First-principles data

1. AuIr2Y3 (P4/mmm): MS-PBEl ΔEf -0.80 eV atom⁻¹
2. Nb5Zn (P-62m): GGA-PBEsol ΔEf 0.22 eV atom⁻¹
3. Nb6Pt3CuNi2 (C2/m): r2SCAN meta-GGA ΔEf -0.40 eV atom⁻¹
4. GeHfO4 (I41/amd): MACE-MPA-0+D3(BJ) (machine-learned potential) ΔEf -2.83 eV atom⁻¹
5. Mo2Pt3Ag3 (Amm2): HSE06 hybrid DFT (remark: doubtful: it includes the strain energy of another functional's geometry) ΔEf 0.29 eV atom⁻¹
6. AgPdY2 (P4/mmm): OFR2 ΔEf -0.59 eV atom⁻¹
7. ordered Hf0.5Ti1.5Ga (P-3m1): DFT-LDA (remark: doubtful: it includes the strain energy of another functional's geometry) ΔEf -0.45 eV atom⁻¹
8. AsC2Nb3 (P63/mmc): r²SCAN+D3(BJ) ΔEf -0.71 eV atom⁻¹
9. KMg2BO3Br2 (R32): HSE06 hybrid DFT ΔEf -2.43 eV atom⁻¹
10. Co2GeSiY2 (Imma): GGA-PBEsol ΔEf -0.77 eV atom⁻¹
11. As5Ga5InP (P3m1): GGA-PBEsol ΔEf -0.28 eV atom⁻¹
12. AlCa3Ga2La3Si3 (C2): r2SCAN meta-GGA ΔEf -0.66 eV atom⁻¹
13. AsTaO4 (Cmc21): r²SCAN+D3(BJ)-ATM (remark: doubtful: it includes the strain energy of another functional's geometry) ΔEf -2.24 eV atom⁻¹
14. LuN2OTa (Pmc21): HSE06 hybrid DFT ΔEf -1.98 eV atom⁻¹
15. ordered ScAs0.25Sb0.75 (Cmmm): GGA-PBEsol ΔEf -1.07 eV atom⁻¹
16. F6SbTl (R-3): r²SCAN+SOC ΔEf -2.44 eV atom⁻¹
17. ordered Zn0.5Cd0.5Te (Pmc21): DFT-LDA ΔEf -0.26 eV atom⁻¹
18. Al2CuIrMo2 (F222): DFT-LDA (remark: doubtful: it includes the strain energy of another functional's geometry) ΔEf -0.19 eV atom⁻¹
19. CuGaMg (P-62m): MS1 ΔEf -0.20 eV atom⁻¹
20. BiTaTi2 (P4/mmm): LAK ΔEf 0.03 eV atom⁻¹
21. CdH6NaSc (P-6): SevenNet-l3i5 (machine-learned potential) ΔEf -0.09 eV atom⁻¹
22. Bi2Cu2O2SSe (P4mm): r²SCAN+rVV10 ΔEf -0.80 eV atom⁻¹
23. In2Ni3Te2 (R-3m): SevenNet-0 (machine-learned potential) ΔEf -0.24 eV atom⁻¹
24. VW3 (Immm): r²SCAN+D3(BJ) ΔEf -0.09 eV atom⁻¹